Relaxed structures from a DFT study of the reaction O-H* + O-NbCl4* → (O)2NbCl3* + HCl (later ligand exchange; following O-H* + NbCl5 → O-NbCl4* + HCl; the grafted Nb is bonded to one O and one OH of the surface) on amorphous SiO2 with 4.1 OH per nm²

They can include metastable forms and reference structures, such as a clean host or a free molecule. Learned potentials proposed many of the starting structures, and made any amorphous part.

A slab (Cl4H11NbO60Si29), relaxed in r2SCAN+rVV10 with the first 34 atoms held:
105
Lattice="12.0481 0 0 -0.1842 12.0409 0 0 0 25" pbc="T T F"
H 6.495 8.504 6
H 1.397 2.37 6.221
H 5.891 4.253 6.189
H 11.44 11.547 6.236
O 0.269 11.591 6.618
O 0.771 2.226 6.933
O 8.161 3.645 7.092
H 10.633 4.226 7.212
Si 6.606 3.958 7.436
Si 6.571 8.685 7.449
Si 0.771 0.764 7.654
O 7.192 10.182 7.744
H 2.94 4.14 7.884
Si 9.444 3.98 8.027
O 5.941 2.668 8.148
O 7.549 7.546 8.092
O 5.076 8.57 8.086
O 2.237 0.405 8.21
O 6.488 5.182 8.481
O 9.145 0.083 8.704
O 11.695 0.874 8.784
O 9.067 5.368 8.81
O 3.884 10.753 8.875
O 9.703 2.679 8.951
Si 7.654 6.183 8.968
Si 7.948 10.878 9.001
Si 3.326 0.06 9.347
Si 10.2 1.178 9.301
Si 4.285 9.267 9.312
O 8.806 9.659 9.647
O 2.968 8.441 9.835
O 6.863 11.426 10.101
O 5.329 9.28 10.562
O 2.308 11.819 10.685
Si 3 4.29 9.331
O 2.992 5.886 9.453
O 4.476 1.164 9.664
Si 5.362 2.521 9.675
O 4.378 3.751 9.985
O 1.799 3.573 10.154
O 7.318 6.439 10.526
Si 2.848 7.016 10.569
O 10.303 1.069 10.905
O 6.505 2.644 10.854
Si 9.224 9.489 11.206
O 1.41 6.79 11.279
O 10.716 9.997 11.466
O 11.728 3.216 11.562
O 4.15 7.011 11.553
Si 1.298 3.291 11.675
O 9.009 7.982 11.718
Si 7.094 11.463 11.704
O 9.034 3.158 11.786
Si 10.442 2.324 11.933
Si 7.657 7.115 11.943
Si 4.95 8.395 11.905
Si 7.598 2.44 12.04
Si 2.021 0.273 12.15
O 7.865 0.857 12.119
O 8.224 10.394 12.096
O 1.974 1.907 12.225
O 0.336 11.794 12.371
O 6.406 8.01 12.486
O 1.674 4.564 12.629
Si 1.155 6.111 12.739
O 5.85 11.191 12.698
O 3.926 9.219 12.836
Si 11.456 10.555 12.792
O 7.96 6.052 13.115
O 11.678 6.163 13.296
O 0.266 9.298 13.314
O 2.766 11.593 13.272
O 10.667 1.78 13.423
O 7.223 2.79 13.613
O 1.945 7.138 13.731
O 10.386 11.172 13.865
Si 3.337 10.229 13.96
Si 5.937 11.176 14.345
Si 1.141 8.42 14.37
Si 10.339 0.623 14.504
H 8.036 10.418 14.558
H 7.67 4.266 14.666
Si 8.193 6.396 14.695
O 6.21 0.663 14.834
O 8.773 0.862 14.879
Si 7.407 1.722 14.875
Si 11.255 6.463 14.865
O 9.702 6.893 14.924
O 2.255 9.464 14.893
O 7.144 10.216 14.868
O 4.567 10.597 14.93
H 7.126 8.347 15.211
O 7.116 7.383 15.328
O 7.976 4.889 15.357
O 0.078 7.753 15.39
O 11.607 5.137 15.687
O 11.289 0.7 15.793
O 7.255 2.586 16.228
H 11.118 1.409 16.425
H 11.058 4.761 16.388
Cl 5.474 4.885 17.205
Cl 9.901 3.202 17.404
Nb 7.591 4.015 17.423
Cl 8.503 6.051 18.06
Cl 7.199 3.041 19.43

A slab (Cl4H11NbO60Si29), relaxed in r2SCAN+rVV10 with the first 34 atoms held:
105
Lattice="12.0481 0 0 -0.1842 12.0409 0 0 0 25" pbc="T T F"
H 6.495 8.504 6
H 1.397 2.37 6.221
H 5.891 4.253 6.189
H 11.44 11.547 6.236
O 0.269 11.591 6.618
O 0.771 2.226 6.933
O 8.161 3.645 7.092
H 10.633 4.226 7.212
Si 6.606 3.958 7.436
Si 6.571 8.685 7.449
Si 0.771 0.764 7.654
O 7.192 10.182 7.744
H 2.94 4.14 7.884
Si 9.444 3.98 8.027
O 5.941 2.668 8.148
O 7.549 7.546 8.092
O 5.076 8.57 8.086
O 2.237 0.405 8.21
O 6.488 5.182 8.481
O 9.145 0.083 8.704
O 11.695 0.874 8.784
O 9.067 5.368 8.81
O 3.884 10.753 8.875
O 9.703 2.679 8.951
Si 7.654 6.183 8.968
Si 7.948 10.878 9.001
Si 3.326 0.06 9.347
Si 10.2 1.178 9.301
Si 4.285 9.267 9.312
O 8.806 9.659 9.647
O 2.968 8.441 9.835
O 6.863 11.426 10.101
O 5.329 9.28 10.562
O 2.308 11.819 10.685
Si 3 4.287 9.331
O 2.996 5.884 9.454
O 4.477 1.163 9.663
Si 5.362 2.519 9.675
O 4.376 3.748 9.987
O 1.794 3.57 10.147
O 7.31 6.443 10.527
Si 2.852 7.016 10.568
O 10.298 1.068 10.905
O 6.507 2.646 10.852
Si 9.23 9.491 11.204
O 1.414 6.785 11.279
O 10.725 9.985 11.463
O 11.726 3.216 11.567
O 4.152 7.014 11.554
Si 1.297 3.285 11.67
O 9.011 7.979 11.712
Si 7.09 11.445 11.714
O 9.033 3.147 11.804
Si 10.445 2.313 11.942
Si 7.649 7.136 11.934
Si 4.943 8.404 11.907
Si 7.592 2.432 12.043
Si 2.014 0.271 12.146
O 7.841 0.849 12.139
O 8.232 10.391 12.084
O 1.969 1.904 12.221
O 0.335 11.781 12.354
O 6.399 8.02 12.494
O 1.696 4.555 12.621
Si 1.175 6.099 12.736
O 5.85 11.15 12.708
O 3.909 9.218 12.835
Si 11.454 10.548 12.793
O 7.946 6.074 13.115
O 11.701 6.123 13.309
O 0.259 9.282 13.315
O 2.753 11.597 13.272
O 10.683 1.763 13.425
O 7.206 2.797 13.616
O 1.954 7.132 13.73
O 10.406 11.172 13.869
Si 3.325 10.235 13.958
Si 1.142 8.413 14.366
Si 5.944 11.145 14.362
Si 10.336 0.608 14.511
H 7.67 4.219 14.617
Si 8.24 6.342 14.68
O 6.215 0.645 14.821
O 8.795 0.93 14.911
Si 7.398 1.708 14.862
Si 11.303 6.42 14.88
H 7.2 9.35 14.873
O 2.247 9.461 14.893
O 7.194 10.318 14.928
O 4.542 10.608 14.931
O 9.74 6.812 14.952
O 7.996 4.83 15.318
O 7.199 7.44 15.265
O 0.098 7.728 15.397
O 11.666 5.098 15.711
O 11.29 0.697 15.803
O 7.202 2.573 16.228
H 7.137 7.472 16.229
H 11.119 1.408 16.429
H 11.124 4.773 16.441
Cl 5.416 4.937 17.032
Nb 7.514 4.011 17.378
Cl 9.811 3.282 17.501
Cl 8.351 6.143 17.987
Cl 7.012 3.134 19.402

A slab (Cl4H11NbO60Si29), relaxed in r2SCAN+rVV10 with the first 34 atoms held:
105
Lattice="12.0481 0 0 -0.1842 12.0409 0 0 0 25" pbc="T T F"
H 6.495 8.504 6
H 1.397 2.37 6.221
H 5.891 4.253 6.189
H 11.44 11.547 6.236
O 0.269 11.591 6.618
O 0.771 2.226 6.933
O 8.161 3.645 7.092
H 10.633 4.226 7.212
Si 6.606 3.958 7.436
Si 6.571 8.685 7.449
Si 0.771 0.764 7.654
O 7.192 10.182 7.744
H 2.94 4.14 7.884
Si 9.444 3.98 8.027
O 5.941 2.668 8.148
O 7.549 7.546 8.092
O 5.076 8.57 8.086
O 2.237 0.405 8.21
O 6.488 5.182 8.481
O 9.145 0.083 8.704
O 11.695 0.874 8.784
O 9.067 5.368 8.81
O 3.884 10.753 8.875
O 9.703 2.679 8.951
Si 7.654 6.183 8.968
Si 7.948 10.878 9.001
Si 3.326 0.06 9.347
Si 10.2 1.178 9.301
Si 4.285 9.267 9.312
O 8.806 9.659 9.647
O 2.968 8.441 9.835
O 6.863 11.426 10.101
O 5.329 9.28 10.562
O 2.308 11.819 10.685
Si 3 4.289 9.331
O 2.992 5.885 9.457
O 4.476 1.164 9.663
Si 5.362 2.52 9.675
O 4.376 3.749 9.987
O 1.795 3.573 10.152
O 7.304 6.443 10.524
Si 2.849 7.017 10.57
O 10.299 1.066 10.905
O 6.507 2.648 10.851
Si 9.231 9.488 11.203
O 1.413 6.79 11.285
O 10.729 9.977 11.46
O 11.725 3.216 11.564
O 4.149 7.016 11.557
Si 1.295 3.288 11.673
O 9.008 7.976 11.708
Si 7.094 11.445 11.715
O 9.035 3.148 11.795
Si 10.445 2.313 11.939
Si 7.648 7.129 11.932
Si 4.944 8.404 11.907
Si 7.595 2.434 12.04
Si 2.014 0.272 12.146
O 7.841 0.851 12.137
O 8.239 10.394 12.082
O 1.969 1.906 12.223
O 0.336 11.783 12.354
O 6.398 8.013 12.494
O 1.683 4.559 12.629
Si 1.167 6.105 12.742
O 5.863 11.145 12.719
O 3.914 9.219 12.839
Si 11.454 10.549 12.79
O 7.947 6.057 13.103
O 11.691 6.14 13.309
O 0.266 9.288 13.315
O 2.756 11.6 13.272
O 10.681 1.765 13.422
O 7.218 2.805 13.613
O 1.95 7.132 13.739
O 10.399 11.173 13.859
Si 3.332 10.241 13.959
Si 1.146 8.421 14.369
Si 5.955 11.149 14.374
Si 10.335 0.607 14.507
H 7.773 4.217 14.611
Si 8.238 6.362 14.669
O 6.219 0.656 14.82
O 8.798 0.939 14.917
Si 7.4 1.72 14.863
Si 11.256 6.476 14.86
O 9.709 6.942 14.883
O 2.256 9.464 14.895
O 4.548 10.611 14.935
H 7.175 9.362 15.035
O 7.2 10.328 14.955
O 8.091 4.837 15.309
O 7.191 7.411 15.317
O 0.093 7.745 15.4
O 11.521 5.129 15.693
O 11.302 0.684 15.79
H 6.479 7.049 15.862
O 7.205 2.606 16.218
H 11.132 1.386 16.427
H 11.058 4.912 16.508
Cl 5.535 5.1 16.977
Nb 7.597 4.024 17.376
Cl 9.82 3.152 17.528
Cl 8.547 6.073 17.995
Cl 6.944 3.191 19.374

A slab (Cl4H11NbO60Si29), relaxed in r2SCAN+rVV10 with the first 34 atoms held:
105
Lattice="12.0481 0 0 -0.1842 12.0409 0 0 0 25" pbc="T T F"
H 6.495 8.504 6
H 1.397 2.37 6.221
H 5.891 4.253 6.189
H 11.44 11.547 6.236
O 0.269 11.59 6.618
O 0.771 2.226 6.933
O 8.161 3.645 7.092
H 10.634 4.226 7.212
Si 6.606 3.958 7.436
Si 6.571 8.685 7.449
Si 0.771 0.764 7.654
O 7.192 10.182 7.744
H 2.94 4.14 7.884
Si 9.444 3.98 8.027
O 5.941 2.668 8.148
O 7.549 7.546 8.092
O 5.076 8.57 8.086
O 2.237 0.405 8.21
O 6.488 5.182 8.481
O 9.145 0.083 8.704
O 11.695 0.874 8.784
O 9.067 5.368 8.81
O 3.884 10.753 8.875
O 9.703 2.679 8.951
Si 7.654 6.183 8.968
Si 7.948 10.878 9
Si 3.326 0.06 9.346
Si 10.2 1.178 9.301
Si 4.285 9.267 9.312
O 8.806 9.659 9.647
O 2.968 8.441 9.835
O 6.863 11.426 10.101
O 5.329 9.28 10.562
O 2.308 11.819 10.685
Si 3 4.29 9.331
O 2.993 5.887 9.453
O 4.476 1.164 9.664
Si 5.362 2.522 9.676
O 4.377 3.751 9.986
O 1.799 3.573 10.154
O 7.318 6.44 10.526
Si 2.849 7.016 10.569
O 10.303 1.07 10.905
O 6.504 2.645 10.856
Si 9.225 9.488 11.206
O 1.411 6.79 11.279
O 10.716 9.996 11.466
O 11.729 3.215 11.562
O 4.151 7.011 11.553
Si 1.298 3.291 11.675
O 9.009 7.981 11.718
Si 7.095 11.462 11.705
O 9.034 3.158 11.784
Si 10.442 2.324 11.933
Si 7.657 7.115 11.942
Si 4.951 8.394 11.905
Si 7.599 2.44 12.04
Si 2.021 0.273 12.15
O 7.864 0.857 12.119
O 8.225 10.394 12.096
O 1.975 1.907 12.225
O 0.336 11.795 12.37
O 6.406 8.01 12.486
O 1.675 4.564 12.63
Si 1.156 6.111 12.738
O 5.851 11.19 12.699
O 3.926 9.218 12.836
Si 11.457 10.554 12.791
O 7.96 6.051 13.113
O 11.678 6.165 13.294
O 0.268 9.297 13.312
O 2.765 11.593 13.272
O 10.665 1.78 13.423
O 7.228 2.79 13.616
O 1.945 7.137 13.732
O 10.388 11.171 13.866
Si 3.337 10.229 13.96
Si 5.937 11.176 14.346
Si 1.142 8.42 14.37
Si 10.341 0.622 14.504
H 8.039 10.434 14.596
H 7.681 4.262 14.662
Si 8.194 6.395 14.693
O 6.21 0.665 14.834
O 8.774 0.856 14.88
Si 7.409 1.721 14.876
Si 11.254 6.465 14.862
O 9.701 6.9 14.919
O 2.256 9.463 14.893
O 7.141 10.217 14.876
O 4.566 10.598 14.93
H 7.124 8.341 15.213
O 7.114 7.377 15.328
O 7.986 4.885 15.354
O 0.078 7.754 15.389
O 11.599 5.136 15.681
O 11.291 0.7 15.792
O 7.261 2.584 16.23
H 11.124 1.412 16.422
H 11.058 4.769 16.393
Cl 5.485 4.89 17.202
Cl 9.907 3.198 17.408
Nb 7.6 4.015 17.422
Cl 8.517 6.052 18.054
Cl 7.204 3.049 19.431

A slab (Cl4H11NbO60Si29), relaxed in r2SCAN+rVV10 with the first 34 atoms held:
105
Lattice="12.0481 0 0 -0.1842 12.0409 0 0 0 27.5" pbc="T T F"
H 6.495 8.504 6
H 1.397 2.37 6.221
H 5.891 4.253 6.189
H 11.44 11.547 6.236
O 0.269 11.59 6.618
O 0.771 2.226 6.933
O 8.161 3.645 7.092
H 10.634 4.226 7.212
Si 6.606 3.958 7.436
Si 6.571 8.685 7.449
Si 0.771 0.764 7.654
O 7.192 10.182 7.744
H 2.94 4.14 7.884
Si 9.444 3.98 8.027
O 5.941 2.668 8.148
O 7.549 7.546 8.092
O 5.076 8.57 8.086
O 2.237 0.405 8.21
O 6.488 5.182 8.481
O 9.145 0.083 8.704
O 11.695 0.874 8.784
O 9.067 5.368 8.81
O 3.884 10.753 8.875
O 9.703 2.679 8.951
Si 7.654 6.183 8.968
Si 7.948 10.878 9
Si 3.326 0.06 9.346
Si 10.2 1.178 9.301
Si 4.285 9.267 9.312
O 8.806 9.659 9.647
O 2.968 8.441 9.835
O 6.863 11.426 10.101
O 5.329 9.28 10.562
O 2.308 11.819 10.685
Si 3 4.29 9.331
O 2.993 5.886 9.453
O 4.477 1.164 9.664
Si 5.362 2.521 9.676
O 4.377 3.751 9.986
O 1.799 3.573 10.154
O 7.318 6.44 10.526
Si 2.849 7.016 10.569
O 10.303 1.069 10.905
O 6.504 2.644 10.855
Si 9.224 9.488 11.206
O 1.411 6.79 11.279
O 10.716 9.996 11.466
O 11.728 3.216 11.562
O 4.15 7.012 11.554
Si 1.298 3.291 11.676
O 9.009 7.981 11.718
Si 7.095 11.462 11.705
O 9.034 3.158 11.784
Si 10.442 2.324 11.932
Si 7.657 7.115 11.943
Si 4.951 8.395 11.905
Si 7.598 2.44 12.04
Si 2.021 0.273 12.15
O 7.864 0.857 12.118
O 8.224 10.393 12.096
O 1.974 1.907 12.225
O 0.335 11.794 12.369
O 6.406 8.009 12.486
O 1.674 4.564 12.63
Si 1.156 6.111 12.739
O 5.851 11.191 12.699
O 3.926 9.219 12.837
Si 11.456 10.555 12.791
O 7.959 6.051 13.114
O 11.678 6.165 13.294
O 0.268 9.298 13.312
O 2.765 11.593 13.272
O 10.665 1.78 13.423
O 7.227 2.79 13.614
O 1.945 7.138 13.732
O 10.387 11.171 13.865
Si 3.337 10.229 13.96
Si 5.937 11.176 14.346
Si 1.141 8.42 14.37
Si 10.34 0.622 14.503
H 8.038 10.429 14.585
H 7.679 4.264 14.664
Si 8.194 6.396 14.694
O 6.211 0.664 14.833
O 8.774 0.858 14.88
Si 7.409 1.721 14.876
Si 11.254 6.465 14.863
O 9.701 6.899 14.92
O 2.256 9.463 14.893
O 7.142 10.217 14.874
O 4.566 10.599 14.93
H 7.124 8.343 15.212
O 7.114 7.379 15.328
O 7.984 4.887 15.356
O 0.078 7.754 15.389
O 11.6 5.136 15.682
O 11.291 0.699 15.791
O 7.259 2.585 16.229
H 11.123 1.409 16.423
H 11.057 4.769 16.392
Cl 5.481 4.889 17.201
Cl 9.904 3.199 17.408
Nb 7.598 4.015 17.423
Cl 8.512 6.052 18.056
Cl 7.2 3.047 19.43

A slab (Cl3H10NbO60Si29), relaxed in r2SCAN+rVV10 with the first 34 atoms held:
103
Lattice="12.0481 0 0 -0.1842 12.0409 0 0 0 27.5" pbc="T T F"
H 6.495 8.504 6
H 1.397 2.37 6.221
H 5.891 4.253 6.189
H 11.44 11.547 6.236
O 0.269 11.59 6.618
O 0.771 2.226 6.933
O 8.161 3.645 7.092
H 10.634 4.226 7.212
Si 6.606 3.958 7.436
Si 6.571 8.685 7.449
Si 0.771 0.764 7.654
O 7.192 10.182 7.744
H 2.94 4.14 7.884
Si 9.444 3.98 8.027
O 5.941 2.668 8.148
O 7.549 7.546 8.092
O 5.076 8.57 8.086
O 2.237 0.405 8.21
O 6.488 5.182 8.481
O 9.145 0.083 8.704
O 11.695 0.874 8.784
O 9.067 5.368 8.81
O 3.884 10.753 8.875
O 9.703 2.679 8.951
Si 7.654 6.183 8.968
Si 7.948 10.878 9
Si 3.326 0.06 9.346
Si 10.2 1.178 9.301
Si 4.285 9.267 9.312
O 8.806 9.659 9.647
O 2.968 8.441 9.835
O 6.863 11.426 10.101
O 5.329 9.28 10.562
O 2.308 11.819 10.685
Si 3.009 4.294 9.332
O 2.996 5.889 9.467
O 4.473 1.165 9.662
Si 5.365 2.519 9.672
O 4.384 3.752 9.986
O 1.807 3.578 10.155
O 7.321 6.422 10.534
Si 2.844 7.021 10.579
O 6.522 2.633 10.826
O 10.338 1.085 10.902
Si 9.208 9.477 11.211
O 1.407 6.791 11.297
O 10.7 9.984 11.478
O 11.734 3.255 11.556
O 4.136 7.027 11.574
Si 1.303 3.301 11.673
O 9.003 7.966 11.715
Si 7.108 11.485 11.704
O 9.048 3.175 11.776
Si 10.455 2.347 11.92
Si 4.956 8.402 11.91
Si 7.614 2.441 12.015
Si 7.654 7.097 11.955
Si 2.016 0.278 12.144
O 7.942 0.864 12.058
O 8.197 10.373 12.1
O 1.961 1.91 12.223
O 0.337 11.783 12.362
O 6.408 8.008 12.483
O 1.696 4.565 12.64
O 5.865 11.301 12.723
Si 1.172 6.108 12.76
Si 11.452 10.552 12.791
O 3.963 9.251 12.853
O 7.937 6.066 13.162
O 11.703 6.125 13.35
O 0.267 9.299 13.325
O 2.765 11.613 13.271
O 10.711 1.798 13.406
O 7.177 2.767 13.551
O 1.958 7.15 13.741
O 10.386 11.183 13.86
Si 3.36 10.265 13.963
Si 1.166 8.441 14.375
Si 5.946 11.266 14.372
Si 10.348 0.644 14.476
H 8.033 10.463 14.545
Si 8.206 6.505 14.71
O 8.787 0.903 14.835
Si 7.433 1.799 14.847
O 9.709 7.086 14.815
O 6.235 0.731 14.927
Si 11.227 6.545 14.867
O 2.28 9.485 14.892
O 7.144 10.279 14.87
O 4.572 10.672 14.939
H 7.098 8.453 15.157
O 7.125 7.498 15.337
O 0.115 7.777 15.415
O 8.104 5.127 15.586
O 11.294 0.714 15.774
O 11.382 5.219 15.779
O 7.428 2.702 16.189
H 11.138 1.418 16.412
H 11.219 5.313 16.724
Nb 8.076 4.186 17.168
Cl 9.816 2.817 17.915
Cl 9.219 5.975 18.221
Cl 6.223 4.421 18.447

A slab (Cl3H10NbO60Si29), relaxed in r2SCAN+rVV10 with the first 34 atoms held:
103
Lattice="12.0481 0 0 -0.1842 12.0409 0 0 0 27.5" pbc="T T F"
H 6.495 8.504 6
H 1.397 2.37 6.221
H 5.891 4.253 6.189
H 11.44 11.547 6.236
O 0.269 11.59 6.618
O 0.771 2.226 6.933
O 8.161 3.645 7.092
H 10.634 4.226 7.212
Si 6.606 3.958 7.436
Si 6.571 8.685 7.449
Si 0.771 0.764 7.654
O 7.192 10.182 7.744
H 2.94 4.14 7.884
Si 9.444 3.98 8.027
O 5.941 2.668 8.148
O 7.549 7.546 8.092
O 5.076 8.57 8.086
O 2.237 0.405 8.21
O 6.488 5.182 8.481
O 9.145 0.083 8.704
O 11.695 0.874 8.784
O 9.067 5.368 8.81
O 3.884 10.753 8.875
O 9.703 2.679 8.951
Si 7.654 6.183 8.968
Si 7.948 10.878 9
Si 3.326 0.06 9.346
Si 10.2 1.178 9.301
Si 4.285 9.267 9.312
O 8.806 9.659 9.647
O 2.968 8.441 9.835
O 6.863 11.426 10.101
O 5.329 9.28 10.562
O 2.308 11.819 10.685
Si 3.012 4.293 9.329
O 2.997 5.889 9.459
O 4.472 1.167 9.662
Si 5.363 2.519 9.671
O 4.388 3.755 9.986
O 1.814 3.569 10.149
O 7.327 6.418 10.536
Si 2.844 7.019 10.573
O 6.519 2.631 10.827
O 10.334 1.087 10.903
Si 9.202 9.475 11.214
O 1.404 6.785 11.282
O 11.735 3.261 11.537
O 10.691 9.988 11.495
O 4.136 7.022 11.568
Si 1.305 3.298 11.666
O 9 7.966 11.721
Si 7.103 11.486 11.702
O 9.044 3.181 11.758
Si 10.454 2.361 11.906
Si 4.956 8.396 11.908
Si 7.613 2.447 12.012
Si 7.655 7.088 11.964
Si 2.01 0.27 12.146
O 7.931 0.866 12.075
O 8.192 10.376 12.1
O 1.951 1.904 12.224
O 0.332 11.776 12.372
O 6.406 8.004 12.48
O 1.7 4.562 12.63
Si 1.17 6.106 12.746
O 5.849 11.293 12.706
Si 11.438 10.554 12.811
O 3.959 9.242 12.851
O 7.935 6.061 13.173
O 11.702 6.117 13.331
O 2.758 11.601 13.272
O 10.71 1.827 13.398
O 0.238 9.299 13.361
O 7.191 2.791 13.551
O 1.956 7.151 13.722
O 10.372 11.205 13.875
Si 3.354 10.251 13.964
Si 1.154 8.422 14.383
Si 5.938 11.267 14.353
Si 10.357 0.676 14.47
H 8.043 10.508 14.531
Si 8.182 6.499 14.733
Si 7.432 1.804 14.831
O 6.234 0.739 14.887
O 8.801 0.94 14.855
Si 11.223 6.494 14.861
O 9.707 7.033 14.85
O 2.274 9.469 14.891
O 7.156 10.309 14.852
O 4.571 10.668 14.931
H 7.136 8.518 15.089
O 7.144 7.57 15.303
O 0.119 7.724 15.414
O 11.388 5.146 15.735
O 7.987 5.177 15.658
O 11.329 0.764 15.752
H 11.488 1.617 16.162
O 7.366 2.667 16.206
H 10.915 5.11 16.578
Nb 7.388 4.238 17.187
Cl 5.436 5.402 17.214
Cl 9.349 4.95 18.258
Cl 6.842 3.133 19.172

A slab (Cl3H10NbO60Si29), relaxed in r2SCAN+rVV10 with the first 34 atoms held:
103
Lattice="12.0481 0 0 -0.1842 12.0409 0 0 0 27.5" pbc="T T F"
H 6.495 8.504 6
H 1.397 2.37 6.221
H 5.891 4.253 6.189
H 11.44 11.547 6.236
O 0.269 11.59 6.618
O 0.771 2.226 6.933
O 8.161 3.645 7.092
H 10.634 4.226 7.212
Si 6.606 3.958 7.436
Si 6.571 8.685 7.449
Si 0.771 0.764 7.654
O 7.192 10.182 7.744
H 2.94 4.14 7.884
Si 9.444 3.98 8.027
O 5.941 2.668 8.148
O 7.549 7.546 8.092
O 5.076 8.57 8.086
O 2.237 0.405 8.21
O 6.488 5.182 8.481
O 9.145 0.083 8.704
O 11.695 0.874 8.784
O 9.067 5.368 8.81
O 3.884 10.753 8.875
O 9.703 2.679 8.951
Si 7.654 6.183 8.968
Si 7.948 10.878 9
Si 3.326 0.06 9.346
Si 10.2 1.178 9.301
Si 4.285 9.267 9.312
O 8.806 9.659 9.647
O 2.968 8.441 9.835
O 6.863 11.426 10.101
O 5.329 9.28 10.562
O 2.308 11.819 10.685
Si 3.008 4.294 9.332
O 2.994 5.889 9.467
O 4.473 1.166 9.662
Si 5.364 2.519 9.672
O 4.384 3.752 9.986
O 1.807 3.577 10.154
O 7.32 6.422 10.534
Si 2.843 7.021 10.579
O 6.52 2.633 10.828
O 10.338 1.085 10.902
Si 9.209 9.477 11.21
O 1.407 6.791 11.298
O 10.702 9.984 11.477
O 11.734 3.255 11.556
O 4.136 7.027 11.574
Si 1.303 3.301 11.673
O 9.004 7.966 11.714
Si 7.109 11.484 11.705
O 9.047 3.176 11.772
Si 10.454 2.348 11.919
Si 4.956 8.402 11.91
Si 7.614 2.441 12.015
Si 7.654 7.098 11.954
Si 2.016 0.278 12.144
O 7.941 0.863 12.058
O 8.199 10.373 12.099
O 1.961 1.91 12.223
O 0.337 11.783 12.362
O 6.408 8.008 12.484
O 1.697 4.565 12.638
O 5.867 11.297 12.725
Si 1.173 6.108 12.76
Si 11.452 10.551 12.79
O 3.962 9.251 12.852
O 7.938 6.066 13.161
O 11.703 6.124 13.35
O 0.268 9.298 13.324
O 2.765 11.613 13.27
O 10.706 1.801 13.406
O 7.183 2.768 13.553
O 1.958 7.15 13.742
O 10.388 11.183 13.86
Si 3.36 10.265 13.963
Si 1.166 8.44 14.375
Si 5.946 11.267 14.374
Si 10.35 0.644 14.475
H 8.041 10.499 14.613
Si 8.206 6.504 14.71
O 8.786 0.896 14.835
Si 7.436 1.798 14.847
O 9.71 7.082 14.817
O 6.235 0.733 14.926
Si 11.228 6.544 14.867
O 2.28 9.485 14.891
O 7.141 10.282 14.882
O 4.571 10.671 14.938
H 7.103 8.454 15.156
O 7.126 7.499 15.336
O 0.115 7.777 15.415
O 8.1 5.125 15.585
O 11.297 0.716 15.771
O 11.386 5.217 15.779
O 7.434 2.698 16.191
H 11.153 1.429 16.402
H 11.216 5.31 16.723
Nb 8.08 4.185 17.168
Cl 9.824 2.821 17.913
Cl 9.223 5.979 18.214
Cl 6.232 4.416 18.453

A slab (Cl3H10NbO60Si29), relaxed in r2SCAN+rVV10 with the first 34 atoms held:
103
Lattice="12.0481 0 0 -0.1842 12.0409 0 0 0 27.5" pbc="T T F"
H 6.495 8.504 6
H 1.397 2.37 6.221
H 5.891 4.253 6.189
H 11.44 11.547 6.236
O 0.269 11.59 6.618
O 0.771 2.226 6.933
O 8.161 3.645 7.092
H 10.634 4.226 7.212
Si 6.606 3.958 7.436
Si 6.571 8.685 7.449
Si 0.771 0.764 7.654
O 7.192 10.182 7.744
H 2.94 4.14 7.884
Si 9.444 3.98 8.027
O 5.941 2.668 8.148
O 7.549 7.546 8.092
O 5.076 8.57 8.086
O 2.237 0.405 8.21
O 6.488 5.182 8.481
O 9.145 0.083 8.704
O 11.695 0.874 8.784
O 9.067 5.368 8.81
O 3.884 10.753 8.875
O 9.703 2.679 8.951
Si 7.654 6.183 8.968
Si 7.948 10.878 9
Si 3.326 0.06 9.346
Si 10.2 1.178 9.301
Si 4.285 9.267 9.312
O 8.806 9.659 9.647
O 2.968 8.441 9.835
O 6.863 11.426 10.101
O 5.329 9.28 10.562
O 2.308 11.819 10.685
Si 3.009 4.292 9.329
O 2.996 5.889 9.457
O 4.471 1.166 9.661
Si 5.361 2.518 9.668
O 4.383 3.752 9.986
O 1.807 3.575 10.149
O 7.321 6.415 10.538
Si 2.842 7.018 10.57
O 6.523 2.634 10.814
O 10.326 1.082 10.903
Si 9.21 9.478 11.212
O 1.402 6.784 11.28
O 11.732 3.257 11.544
O 10.701 9.98 11.496
O 4.133 7.022 11.567
Si 1.3 3.298 11.667
O 9.001 7.963 11.712
Si 7.1 11.469 11.714
O 9.043 3.17 11.765
Si 10.454 2.349 11.915
Si 4.947 8.401 11.905
Si 7.606 2.446 12.006
Si 7.651 7.101 11.954
Si 2.008 0.273 12.143
O 7.9 0.863 12.1
O 8.2 10.371 12.087
O 1.952 1.907 12.22
O 0.334 11.772 12.365
O 6.393 7.993 12.486
O 1.703 4.563 12.63
Si 1.18 6.108 12.746
O 5.858 11.236 12.724
Si 11.428 10.564 12.818
O 3.948 9.237 12.852
O 7.94 6.077 13.177
O 11.716 6.113 13.347
O 2.76 11.611 13.269
O 10.713 1.814 13.403
O 0.227 9.305 13.377
O 7.163 2.825 13.534
O 1.963 7.16 13.717
O 10.371 11.222 13.871
Si 3.357 10.264 13.96
Si 1.162 8.435 14.38
Si 5.962 11.249 14.379
Si 10.328 0.674 14.486
Si 8.241 6.515 14.712
O 6.213 0.75 14.847
Si 7.394 1.823 14.802
O 9.741 7.067 14.844
O 8.804 1.06 14.9
Si 11.253 6.506 14.872
O 2.281 9.477 14.891
O 4.566 10.667 14.935
H 7.296 9.507 14.965
O 7.237 10.478 14.953
O 7.281 7.723 15.236
O 0.151 7.722 15.432
H 6.43 7.455 15.604
O 8.019 5.229 15.677
O 11.302 0.748 15.771
O 11.377 5.161 15.757
H 11.376 1.58 16.242
O 7.226 2.714 16.178
H 10.905 5.113 16.596
Cl 5.431 5.666 16.963
Nb 7.294 4.266 17.136
Cl 9.296 4.599 18.278
Cl 6.36 3.409 19.086
